## vanadium monoselenide (#194)
PBEsol+DMFT results
remark: not the ground state
largest persistent d-electron local moment in the paramagnet: 2.948 μ_B
max. d-shell μ_inst: 3.098 μ_B

## Ag₅Ti₃ (#38)
PBEsol+DMFT results
largest persistent d-electron local moment in the paramagnet: 1.101 μ_B
max. d-shell μ_inst: 1.915 μ_B
quasiparticle mass enhancement 1/Z: 1.927